Computed values

According to r²SCAN, triclinic Li$_6$Br$_2$ICl$_3$ (space group P1, #1) has a ΔE$_f$ of -1.88 eV atom⁻¹.
At the PBEsol level, orthorhombic ordered Sc$_{0.5}$In$_{0.5}$N (space group Pmm2, #25) shows a ΔE$_f$ of -0.90 eV atom⁻¹.
At the PET-OMAD-S (machine-learned potential) level, monoclinic Ag$_2$ZnGeSeS$_3$ (space group Cm, #8) shows a ΔE$_f$ of -0.34 eV atom⁻¹.
According to SevenNet-0 (machine-learned potential), orthorhombic Cu$_3$SbTe$_2$S$_2$ (space group Cmm2, #35) (remark: doubtful: it relaxed to a cell whose proportions differ from the given one's by over 8%) has a ΔE$_f$ of -0.17 eV atom⁻¹.
According to r²SCAN, CaRu3SnGe (space group P-6m2) (remark: doubtful) has a ΔE$_f$ of -0.12 eV atom⁻¹.
According to BEEF-vdW, monoclinic Ca$_4$H$_6$BrCl (space group C2/m, #12) has a ΔE$_f$ of -1.02 eV atom⁻¹.
At the LDA level, trigonal MoTi$_2$SiC$_4$ (space group P3m1, #156) (remark: doubtful: it includes the strain energy of another functional's geometry) shows a ΔE$_f$ of 0.07 eV atom⁻¹.
According to optB88-vdW, tetragonal MgScHf$_2$N (space group P4/mmm, #123) has a ΔE$_f$ of -0.86 eV atom⁻¹.
At the HSE06 level, rhombohedral Nb$_2$Mn$_3$Ge (space group R$\bar{3}$m, #166) (remark: doubtful) shows a ΔE$_f$ of 0.06 eV atom⁻¹.
According to PBEsol, cubic Ba$_2$ErBiO$_6$ (space group Fm$\bar{3}$m, #225) has a ΔE$_f$ of -2.44 eV atom⁻¹.
At the PBEsol level, tetragonal Pb$_2$ScTaO$_6$ (space group P4/mmm, #123) shows a ΔE$_f$ of -2.41 eV atom⁻¹.
At the LDA level, orthorhombic CdP$_2$ (space group Pna2$_1$, #33) shows a ΔE$_f$ of -0.11 eV atom⁻¹.
At the LDA level, cubic ScPt$_2$Pb (space group Fm$\bar{3}$m, #225) shows a ΔE$_f$ of -0.67 eV atom⁻¹.
According to HSE06, monoclinic InGa$_3$BNP$_4$ (space group Cm, #8) has a ΔE$_f$ of -0.25 eV atom⁻¹.
At the TPSS level, tetragonal LaYAgZn (space group P4mm, #99) (remark: doubtful: it includes the strain energy of another functional's geometry) shows a ΔE$_f$ of -0.29 eV atom⁻¹.
According to PBEsol, orthorhombic Rb$_3$NaCuI$_5$ (space group Imm2, #44) has a ΔE$_f$ of -1.26 eV atom⁻¹.
At the PBEsol level, WRu2Cu (space group Fm-3m) shows a ΔE$_f$ of 0.10 eV atom⁻¹.
At the r2SCAN+SOC level, orthorhombic LaCu$_4$Ga (space group Cmmm, #65) shows a ΔE$_f$ of -0.28 eV atom⁻¹.
Measurements on GeO2 (phase not stated) find a formation enthalpy of -128.6 kcal/mol, or -1.859 eV/atom (298 K). According to LDA, tetragonal GeO$_2$ (space group I$\bar{4}$m2, #119) (remark: doubtful: it includes the strain energy of another functional's geometry) has a ΔE$_f$ of -1.80 eV atom⁻¹.
According to r²SCAN, orthorhombic ordered Ga$_{0.4}$Al$_{0.6}$P (space group Imm2, #44) has a ΔE$_f$ of -0.65 eV atom⁻¹.
According to r²SCAN, hexagonal HfCuSn (space group P6$_3$mc, #186) has a ΔE$_f$ of -0.29 eV atom⁻¹.
According to WC, tetragonal Ag$_2$ZnI$_4$ (space group P$\bar{4}$2m, #111) has a ΔE$_f$ of -0.51 eV atom⁻¹.
According to r²SCAN, tetragonal ordered MgGe$_{0.5}$Si$_{0.5}$N$_2$ (space group I$\bar{4}$, #82) has a ΔE$_f$ of -1.02 eV atom⁻¹.
According to N12, IrRuCuAl (space group F-43m) has a ΔE$_f$ of -0.22 eV atom⁻¹.